When ordered Ga$_{0.5}$Al$_{0.5}$Sb (#115) (P-4m2 configuration, 67% heteroatomic pairs) is calculated with HSE06, the configurational energy relative to the ordered P-4m2 structure containing 22% unlike pairs is 1.879 meV atom⁻¹.